DFT results

In3Cu2RhMg3, (10-10)-oriented slab, around 13 Å in thickness, indices relative to the ordered structure's axes, outermost In exchanged for Hg by HSE06 -> electronic DOS in a window of about ±0.2 eV centered on the Fermi energy 0.306 states/eV per atom
Zr3Ni4Si2 [P-62m] by r²SCAN+rVV10 -> electronic DOS in a window of about ±0.2 eV centered on the Fermi energy 0.853 states/eV per atom
CoTaZrSi2 (100) [I-4m2], d_slab = 7.5 Å by HSE06 -> electronic DOS in a window of about ±0.2 eV centered on the Fermi energy 0.240 states/eV per atom, spin polarization near the Fermi level 25.21 %, max. atomic spin moment ms 1.727 μB
Hf2NiCu3Ga2 [P3m1], (11-20) surface, 6.2 Å film by PBEsol -> electronic DOS in a window of about ±0.2 eV centered on the Fermi energy 0.793 states/eV per atom
ordered Sr0.5Ca0.5ZnSn [P3m1] by TASK -> electronic DOS in a window of about ±0.2 eV centered on the Fermi energy 0.060 states/eV per atom
Cu2PuSi2 (100) [I4/mmm], d_slab = 7.9 Å by PBEsol (remark: not the ground state) -> electronic DOS in a window of about ±0.2 eV centered on the Fermi energy 1.815 states/eV per atom, spin polarization near the Fermi level 82.48 %, max. atomic spin moment ms 5.108 μB
Zr4AuAg [P4/mmm], (110) surface, 6.9 Å film by r2SCAN -> electronic DOS in a window of about ±0.2 eV centered on the Fermi energy 1.460 states/eV per atom
In2Zn2YLa (11-20) [P-3m1], d_slab = 4.6 Å by AM05 -> electronic DOS in a window of about ±0.2 eV centered on the Fermi energy 0.873 states/eV per atom
CuRh5Y6 (010) [Cmmm], d_slab = 7.2 Å by HSE06 (remark: doubtful) -> electronic DOS in a window of about ±0.2 eV centered on the Fermi energy 0.530 states/eV per atom
WTaTi [P3m1] by PBEsol -> electronic DOS in a window of about ±0.2 eV centered on the Fermi energy 1.127 states/eV per atom, mean carrier speed at the Fermi energy 3.325 10⁵ m/s, Voigt–Reuss–Hill shear modulus 73.71 GPa, E_Hill 197.6 GPa, elastic constant C11 302.2 GPa, elastic constant C12 178.2 GPa
V3PdCu [I4mm], (110) surface, 6.4 Å film by PBEsol -> electronic DOS in a window of about ±0.2 eV centered on the Fermi energy 1.070 states/eV per atom
IrV2Ti [Ama2] by r²SCAN+SOC -> electronic DOS in a window of about ±0.2 eV centered on the Fermi energy 0.727 states/eV per atom
WTa5 [Cmmm] by HSE06 -> electronic DOS in a window of about ±0.2 eV centered on the Fermi energy 0.883 states/eV per atom
In2SbTe (110) [P4/mmm], d_slab = 12.2 Å by r²SCAN+D4 -> electronic DOS in a window of about ±0.2 eV centered on the Fermi energy 0.309 states/eV per atom
IrLaMgGe2 (100) [I-4m2], d_slab = 10.4 Å by optB86b-vdW -> electronic DOS in a window of about ±0.2 eV centered on the Fermi energy 0.576 states/eV per atom
Ir3Zr2Mg (110) [P4/mmm], d_slab = 9.3 Å by PBEsol -> electronic DOS in a window of about ±0.2 eV centered on the Fermi energy 0.327 states/eV per atom
MoRu [C2], (100) surface, 10.5 Å film by PBEsol -> electronic DOS in a window of about ±0.2 eV centered on the Fermi energy 1.033 states/eV per atom
Pt3V2 (110) [I4/mmm], d_slab = 5.7 Å by HSE06 -> electronic DOS in a window of about ±0.2 eV centered on the Fermi energy 0.881 states/eV per atom
MoPAs (110) [C2/m], d_slab = 8.9 Å by PBEsol -> electronic DOS in a window of about ±0.2 eV centered on the Fermi energy 0.512 states/eV per atom
La6RuSn2 [P-62m], (10-10) surface, 21.8 Å film by HSE06 -> electronic DOS in a window of about ±0.2 eV centered on the Fermi energy 0.800 states/eV per atom
PdSr3Ba2 [Immm] by r²SCAN+SOC -> electronic DOS in a window of about ±0.2 eV centered on the Fermi energy 0.898 states/eV per atom
Ni3PtSi4 (010) [P21/m], d_slab = 6.8 Å by r2SCAN -> electronic DOS in a window of about ±0.2 eV centered on the Fermi energy 0.408 states/eV per atom
InTi2N, (11-20)-oriented slab, ~9 Å thick, indexed on the ordered crystal's axes by HSE06 -> electronic DOS in a window of about ±0.2 eV centered on the Fermi energy 0.368 states/eV per atom
Ni2PtCo2, (001)-oriented slab, ~8 Å slab cut parallel to {110} of the tetragonal parent structure, with Mn occupying the outermost Co sites by HISS -> electronic DOS in a window of about ±0.2 eV centered on the Fermi energy 0.129 states/eV per atom, spin polarization near the Fermi level 66.40 %, max. atomic spin moment ms 4.416 μB
L21 AlCo2Nb (110), d_slab = 4.2 Å by SOGGA -> electronic DOS in a window of about ±0.2 eV centered on the Fermi energy 1.189 states/eV per atom, max. atomic spin moment ms 0.000 μB
Ni3PdSc4 (10-10) [R-3m], d_slab = 6.5 Å by r²SCAN+rVV10 -> electronic DOS in a window of about ±0.2 eV centered on the Fermi energy 0.730 states/eV per atom
AlAu4 [I4/m] by PBEsol -> electronic DOS in a window of about ±0.2 eV centered on the Fermi energy 0.289 states/eV per atom
TiNb4Mo5 [P4/mmm], (110) surface, 6.8 Å film by r²SCAN+rVV10+SOC (remark: doubtful) -> electronic DOS in a window of about ±0.2 eV centered on the Fermi energy 0.988 states/eV per atom
Ni2WTi3 [P4/mmm] by PBEsol -> electronic DOS in a window of about ±0.2 eV centered on the Fermi energy 1.156 states/eV per atom
AlFe5Si4 (101) [P4/mmm], d_slab = 10.8 Å by PBEsol -> electronic DOS in a window of about ±0.2 eV centered on the Fermi energy 0.494 states/eV per atom, spin polarization near the Fermi level -8.39 %, max. atomic spin moment ms 2.258 μB
SnSc3O (100) [P4/mbm], d_slab = 12.3 Å by r²SCAN+rVV10 -> electronic DOS in a window of about ±0.2 eV centered on the Fermi energy 0.890 states/eV per atom
La3B4 [Immm] by r2SCAN -> electronic DOS in a window of about ±0.2 eV centered on the Fermi energy 0.663 states/eV per atom